DFT results

formula, space group, case, theory, formation energy [eV per atom]
LaIrSb, P4/nmm, no spin, DFT-PBE, -0.69